Simulation summary

When gaseous SnMe3(SiCl3) is calculated with PBE0-D3(BJ), the molecular dipole moment is 3.20 D, the E(HOMO) is -7.61 eV, the calculated E_gap (HOMO-LUMO) is 7.10 eV, the ZPE is 299.8 kJ/mol, the standard-state entropy at 298 K is 516 J/(mol K) and the strongest infrared absorption peak, harmonic wavenumber is 565 cm^-1.

When gaseous CH3I is calculated with ωB97X-D3(BJ), the μ is 1.64 D.

When a two-atom system of uncharged Al and Pt in free space (lowest electronic state found, positive when Pt carries the partial positive charge) is calculated with scalar-relativistic r²SCAN, the dipole moment at R = 1.2 Å is -0.70 D, the dipole moment at R = 1.3 Å is -1.08 D, the dipole moment at R = 1.4 Å is -1.11 D, the dipole moment at R = 1.5 Å is -1.05 D, the dipole moment at R = 1.6 Å is -1.00 D and the dipole moment at R = 1.8 Å is -1.00 D.

We ran ωB97M-V without VV10//ωB97X-D3(BJ) on gaseous PH2 (name: phosphorus dihydride) and found that its dipole moment μ is 0.48 D.

We ran PBE0-D3(BJ) on gaseous HfCl4(C2H4) and found that its molecular dipole moment is 2.90 D, its E(HOMO) is -8.71 eV, its calculated E_gap (HOMO-LUMO) is 6.54 eV, its ZPE is 152.6 kJ/mol, its standard-state entropy at 298 K is 462 J/(mol K) and its strongest infrared absorption peak, harmonic wavenumber is 382 cm^-1.

We ran PBE0-D3(BJ) on gaseous Hf(NMe2)4 and found that its molecular dipole moment is 0.01 D, its E(HOMO) is -5.77 eV, its calculated E_gap (HOMO-LUMO) is 5.47 eV, its ZPE is 851.6 kJ/mol, its standard-state entropy at 298 K is 632 J/(mol K) and its strongest infrared absorption peak, harmonic wavenumber is 2962 cm^-1.

We ran scalar-relativistic r²SCAN on a two-atom system of uncharged Se and Pt in free space (lowest electronic state found, positive when Pt carries the partial positive charge) and found that its dipole moment at R = 0.8 Å is -1.50 D, its dipole moment at R = 0.9 Å is -0.37 D, its dipole moment at R = 1 Å is -1.15 D, its dipole moment at R = 1.1 Å is -1.17 D, its dipole moment at R = 1.2 Å is -0.48 D and its dipole moment at R = 1.3 Å is 0.02 D.

When gaseous RuF3 is calculated with PBE0-D3(BJ), the molecular dipole moment is 2.51 D, the HOMO energy (E_HOMO) is -8.29 eV, the calculated ΔE_HOMO-LUMO is 3.76 eV, the zero-point energy is 15.0 kJ/mol and the Sm° (T = 298 K) is 321 J/(mol K).

We ran scalar-relativistic r²SCAN on an isolated pair of neutral Ar and Ge atoms (lowest electronic state found, positive if the Ge end is positive) and found that its dipole moment at R = 1.1 Å is -4.41 D, its dipole moment at R = 1.2 Å is -4.61 D, its dipole moment at R = 1.3 Å is -4.70 D, its dipole moment at R = 1.4 Å is -4.69 D, its dipole moment at R = 1.5 Å is -4.57 D and its dipole moment at R = 1.6 Å is -4.38 D.

We ran scalar-relativistic r²SCAN on an isolated pair of neutral Te and La atoms (lowest electronic state found, positive if the La end is positive) and found that its dipole moment at R = 0.8 Å is -0.42 D, its dipole moment at R = 0.9 Å is 1.42 D, its dipole moment at R = 1 Å is 1.88 D, its dipole moment at R = 1.1 Å is 2.67 D, its dipole moment at R = 1.2 Å is 3.82 D and its dipole moment at R = 1.3 Å is 2.03 D.

When a two-atom system of uncharged Ba and Tl in free space (lowest electronic state found, positive when Tl carries the partial positive charge) is calculated with scalar-relativistic r²SCAN, the dipole moment at R = 0.4 Å is -3.18 D, the dipole moment at R = 0.45 Å is -4.18 D, the dipole moment at R = 0.5 Å is -3.95 D, the dipole moment at R = 0.6 Å is -2.39 D, the dipole moment at R = 0.7 Å is 0.01 D and the dipole moment at R = 0.8 Å is 1.12 D.

We ran scalar-relativistic r²SCAN on a two-atom system of uncharged Cd and Hf in free space (lowest electronic state found, positive when Hf carries the partial positive charge) and found that its dipole moment at R = 0.4 Å is -0.45 D, its dipole moment at R = 0.45 Å is 0.58 D, its dipole moment at R = 0.5 Å is 1.79 D, its dipole moment at R = 0.6 Å is -0.42 D, its dipole moment at R = 0.7 Å is 4.61 D and its dipole moment at R = 0.8 Å is 4.24 D.

We ran ωB97M-V without VV10//ωB97X-D3(BJ) on gaseous SnEtCl2 (name: dichloro(ethyl)tin) and found that its dipole moment μ is 3.67 D.

We ran PBE0-D3(BJ) on gaseous Ba(allyl)2 and found that its molecular dipole moment is 1.50 D, its E(HOMO) is -5.05 eV, its calculated E_gap (HOMO-LUMO) is 3.96 eV, its ZPE is 355.2 kJ/mol, its standard-state entropy at 298 K is 416 J/(mol K) and its strongest infrared absorption peak, harmonic wavenumber is 1587 cm^-1.

When gaseous Mo(CH2CHCH2)(NH2NH)(CO)2 is calculated with ωB97X-D3(BJ), the μ is 5.63 D.

When a two-atom system of uncharged Cr and Rb in free space (lowest electronic state found, positive when Rb carries the partial positive charge) is calculated with scalar-relativistic r²SCAN, the dipole moment at R = 0.25 Å is 0.56 D, the dipole moment at R = 0.3 Å is 1.46 D, the dipole moment at R = 0.35 Å is 2.25 D, the dipole moment at R = 0.4 Å is 2.18 D, the dipole moment at R = 0.45 Å is 2.07 D and the dipole moment at R = 0.5 Å is 0.49 D.

We ran PBE0-D3(BJ) on gaseous AlCl2F and found that its molecular dipole moment is 0.49 D, its HOMO energy (E_HOMO) is -9.66 eV, its calculated ΔE_HOMO-LUMO is 8.12 eV, its zero-point energy is 15.2 kJ/mol and its Sm° (T = 298 K) is 311 J/(mol K).

We ran scalar-relativistic r²SCAN on a two-atom system of uncharged Sc and Lu in free space (lowest electronic state found, positive when Lu carries the partial positive charge) and found that its dipole moment at R = 0.3 Å is 0.60 D, its dipole moment at R = 0.35 Å is -0.17 D, its dipole moment at R = 0.4 Å is 0.08 D, its dipole moment at R = 0.45 Å is -0.04 D, its dipole moment at R = 0.5 Å is -0.23 D and its dipole moment at R = 0.6 Å is -0.17 D.

When gaseous BMe2(OtBu) (name: (tert-butoxy)dimethylborane) is calculated with ωB97M-V without VV10//ωB97X-D3(BJ), the dipole moment μ is 1.49 D.

We ran scalar-relativistic r²SCAN on an isolated pair of neutral Sr and Hf atoms (lowest electronic state found, positive if the Hf end is positive) and found that its dipole moment at R = 1.4 Å is -0.73 D, its dipole moment at R = 1.5 Å is -0.98 D, its dipole moment at R = 1.6 Å is -1.32 D, its dipole moment at R = 1.8 Å is -2.31 D, its dipole moment at R = 2 Å is -5.10 D and its dipole moment at R = 2.2 Å is -4.80 D.

When gaseous Hf(OSi(OSiH3)3)I3 is calculated with ωB97X-D3(BJ), the μ is 1.00 D.

We ran ωB97X-D3(BJ) on gaseous Si(CH3)2(N(CH3)2)(NHSi(OSiH3)3) and found that its μ is 2.39 D.

We ran PBE0-D3(BJ) on gaseous InCp and found that its molecular dipole moment is 0.94 D, its E(HOMO) is -6.61 eV, its calculated E_gap (HOMO-LUMO) is 5.97 eV, its ZPE is 217.6 kJ/mol, its standard-state entropy at 298 K is 312 J/(mol K) and its strongest infrared absorption peak, harmonic wavenumber is 795 cm^-1.

We ran PBE0-D3(BJ) on gaseous [AlCl2(OtBu)]2 and found that its molecular dipole moment is 0.00 D, its E(HOMO) is -8.71 eV, its calculated E_gap (HOMO-LUMO) is 8.24 eV, its ZPE is 689.3 kJ/mol, its standard-state entropy at 298 K is 629 J/(mol K) and its strongest infrared absorption peak, harmonic wavenumber is 924 cm^-1.

When gaseous Si(CH3)3(OSiH3) is calculated with ωB97X-D3(BJ), the μ is 1.15 D.

When gaseous Cu(C9H27Si4)(C5H8N2) (C9H27Si4 has SMILES C[Si](C)(C)[Si-]([Si](C)(C)C)[Si](C)(C)C, C5H8N2 has SMILES Cn1[c-][n+](C)cc1) (from the crystal with space group C2/c, 4 formula units per primitive cell) is calculated with rev-vdW-DF2, the μ is 9.76 D, the mean distance between bonded copper and carbon atoms is 1.911 Å and the mean distance between bonded copper and silicon atoms is 2.260 Å.

When a two-atom system of uncharged Ar and Rh in free space (lowest electronic state found, positive when Rh carries the partial positive charge) is calculated with scalar-relativistic r²SCAN, the dipole moment at R = 2 Å is 0.05 D, the dipole moment at R = 2.2 Å is -0.36 D, the dipole moment at R = 2.4 Å is -0.75 D, the dipole moment at R = 2.6 Å is -1.86 D, the dipole moment at R = 2.8 Å is -1.44 D and the dipole moment at R = 3 Å is -1.07 D.

We ran scalar-relativistic r²SCAN on a two-atom system of uncharged C and Cs in free space (lowest electronic state found, positive when Cs carries the partial positive charge) and found that its dipole moment at R = 1 Å is 2.62 D, its dipole moment at R = 1.1 Å is 3.58 D, its dipole moment at R = 1.2 Å is 4.31 D, its dipole moment at R = 1.3 Å is 4.83 D, its dipole moment at R = 1.4 Å is 5.12 D and its dipole moment at R = 1.5 Å is 5.27 D.

We ran ωB97M-V without VV10//ωB97X-D3(BJ) on gaseous P(CF3)2 (name: bis(trifluoromethyl)phosphorus) and found that its dipole moment μ is 1.46 D.

We ran ωB97M-V without VV10//ωB97X-D3(BJ) on gaseous GeHEt (name: ethylhydridogermanium) and found that its dipole moment μ is 0.77 D.

We ran PBE0-D3(BJ) on gaseous Mo(iPr)F5 and found that its molecular dipole moment is 3.64 D, its E(HOMO) is -8.56 eV, its calculated E_gap (HOMO-LUMO) is 4.16 eV, its ZPE is 278.0 kJ/mol, its standard-state entropy at 298 K is 444 J/(mol K) and its strongest infrared absorption peak, harmonic wavenumber is 724 cm^-1.

We ran scalar-relativistic r²SCAN on a two-atom system of uncharged Ti and Ge in free space (lowest electronic state found, positive when Ge carries the partial positive charge) and found that its dipole moment at R = 0.6 Å is -2.14 D, its dipole moment at R = 0.7 Å is -4.45 D, its dipole moment at R = 0.8 Å is -4.64 D, its dipole moment at R = 0.9 Å is -5.55 D, its dipole moment at R = 1 Å is -5.17 D and its dipole moment at R = 1.1 Å is -4.85 D.